Simulation summary

Ge7Si (P-4m2), neutral Ge vacancy (site 3 of 4), 32-atom cell
functional: r²SCAN
mean outward shift of the defect site's first shell of neighbours: -0.237 Å
largest shift of a host atom: 0.250 Å

Ga$_{4}$Al$_{2}$P$_{3}$Sb$_{3}$ (No. 6), neutral vacancy on the antimony sublattice (V$_\text{Sb}$) (next to 2 Al and 2 Ga), 24-atom supercell
functional: r²SCAN
mean outward shift of the defect site's first shell of neighbours: -0.248 Å
largest shift of a host atom: 0.344 Å

Ge$_{5}$Se$_{6}$ (No. 12), neutral vacancy on the germanium sublattice (V$_\text{Ge}$) (site 1 of 3), 33-atom supercell
functional: GGA-PBEsol
mean outward shift of the defect site's first shell of neighbours: -0.028 Å
largest shift of a host atom: 0.220 Å

sodium silver iodide (Na$_{4}$AgI$_{5}$) (No. 166), neutral vacancy on the iodine sublattice (V$_\text{I}$) (site 2 of 3), 30-atom supercell
functional: r²SCAN
mean outward shift of the defect site's first shell of neighbours: -0.093 Å
largest shift of a host atom: 0.110 Å

Mo$_{2}$S$_{3}$Te (No. 164), neutral vacancy on the molybdenum sublattice (V$_\text{Mo}$) (next to 6 S), 36-atom supercell
functional: r²SCAN+D3(BJ)
mean outward shift of the defect site's first shell of neighbours: 0.045 Å
largest shift of a host atom: 0.337 Å

LaF$_{2}$I (No. 166), neutral vacancy on the lanthanum sublattice (V$_\text{La}$), 32-atom supercell
functional: r²SCAN+D3(BJ)
mean outward shift of the defect site's first shell of neighbours: 0.292 Å
largest shift of a host atom: 1.853 Å

CuInTe2 (R3m), neutral In vacancy, 28-atom cell
functional: r²SCAN
mean outward shift of the defect site's first shell of neighbours: -0.226 Å
largest shift of a host atom: 0.243 Å

tantalum palladium carbide (Ta$_{2}$PdC) (No. 166), neutral antisite palladium on the tantalum sublattice (Pd$_\text{Ta}$), 28-atom supercell
functional: r²SCAN
mean outward shift of the defect site's first shell of neighbours: 0.063 Å
largest shift of a host atom: 0.218 Å

potassium tantalum oxide (KTaO$_{3}$) (No. 12), neutral vacancy on the potassium sublattice (V$_\text{K}$), 30-atom supercell
functional: HSE
mean outward shift of the defect site's first shell of neighbours: 0.060 Å
largest shift of a host atom: 0.977 Å

barium aluminum germanide (Ba$_{7}$Al$_{4}$Ge$_{9}$) (No. 42), neutral vacancy on the germanium sublattice (V$_\text{Ge}$) (site 2 of 5), 40-atom supercell
functional: r²SCAN
mean outward shift of the defect site's first shell of neighbours: -0.099 Å
largest shift of a host atom: 0.249 Å

Ge$_{7}$S$_{3}$Se$_{4}$ (No. 8), neutral vacancy on the selenium sublattice (V$_\text{Se}$) (site 3 of 4), 42-atom supercell
functional: GGA-PBEsol
mean outward shift of the defect site's first shell of neighbours: -0.129 Å
largest shift of a host atom: 0.306 Å

Sr$_{3}$Fe$_{2}$O$_{4}$Cl$_{2}$ (No. 139), neutral vacancy on the strontium sublattice (V$_\text{Sr}$) (8-fold site), 33-atom supercell
functional: r²SCAN
mean outward shift of the defect site's first shell of neighbours: 0.047 Å
largest shift of a host atom: 0.218 Å

Pb$_{4}$S$_{3}$Se (No. 42), neutral antisite sulfur on the selenium sublattice (S$_\text{Se}$), 32-atom supercell
functional: GGA-PBEsol
mean outward shift of the defect site's first shell of neighbours: -0.051 Å
largest shift of a host atom: 0.056 Å

Hf$_{2}$Zr$_{2}$SSe$_{7}$ (No. 156), neutral vacancy on the selenium sublattice (V$_\text{Se}$) (site 5 of 7), 48-atom supercell
functional: r²SCAN+D3(BJ)
mean outward shift of the defect site's first shell of neighbours: 0.065 Å
largest shift of a host atom: 0.065 Å

CsLaCdTe3 (Cmcm), neutral La vacancy, 36-atom cell
functional: r²SCAN
mean outward shift of the defect site's first shell of neighbours: -0.386 Å
largest shift of a host atom: 0.778 Å

scandium aluminum boride (ScAl$_{2}$B$_{6}$) (No. 191), neutral vacancy on the boron sublattice (V$_\text{B}$), 54-atom supercell
functional: r²SCAN
mean outward shift of the defect site's first shell of neighbours: 0.077 Å
largest shift of a host atom: 0.101 Å

potassium yttrium bismuth sulfide (K$_{2}$YBiS$_{4}$) (No. 10), neutral antisite yttrium on the potassium sublattice (Y$_\text{K}$) (site 2 of 2), 32-atom supercell
functional: r²SCAN
mean outward shift of the defect site's first shell of neighbours: -0.261 Å
largest shift of a host atom: 0.329 Å

Si$_{4}$CGe$_{3}$ (No. 25), neutral antisite silicon on the germanium sublattice (Si$_\text{Ge}$) (site 2 of 2), 32-atom supercell
functional: r²SCAN
mean outward shift of the defect site's first shell of neighbours: -0.031 Å
largest shift of a host atom: 0.033 Å

Ti-Cu-Al compound Ti$_{5}$CuAl$_{4}$ (No. 123), neutral vacancy on the aluminum sublattice (V$_\text{Al}$) (site 1 of 2), 40-atom supercell
functional: r²SCAN
mean outward shift of the defect site's first shell of neighbours: -0.011 Å
largest shift of a host atom: 0.057 Å

La-Ni-Ga compound La$_{2}$Ni$_{2}$Ga (No. 65), neutral vacancy on the nickel sublattice (V$_\text{Ni}$), 30-atom supercell
functional: r²SCAN
mean outward shift of the defect site's first shell of neighbours: 0.049 Å
largest shift of a host atom: 0.207 Å

magnesium cadmium zinc sulfide (Mg$_{2}$CdZn$_{3}$S$_{6}$) (No. 8), neutral vacancy on the sulfur sublattice (V$_\text{S}$) (next to 4 Zn), 24-atom supercell
functional: HSE
mean outward shift of the defect site's first shell of neighbours: -0.080 Å
largest shift of a host atom: 0.704 Å

AuAg2 (I4/mmm), neutral Au vacancy, 27-atom cell
functional: r²SCAN
mean outward shift of the defect site's first shell of neighbours: -0.046 Å
largest shift of a host atom: 0.048 Å

Mg-Zn-Ga compound Mg$_{10}$Zn$_{3}$Ga$_{3}$ (No. 189), neutral vacancy on the zinc sublattice (V$_\text{Zn}$), 32-atom supercell
functional: r²SCAN
mean outward shift of the defect site's first shell of neighbours: 0.012 Å
largest shift of a host atom: 0.111 Å

Sc-Au-Al compound Sc$_{2}$AuAl$_{3}$ (No. 166), neutral antisite gold on the scandium sublattice (Au$_\text{Sc}$), 24-atom supercell
functional: r²SCAN
mean outward shift of the defect site's first shell of neighbours: 0.004 Å
largest shift of a host atom: 0.188 Å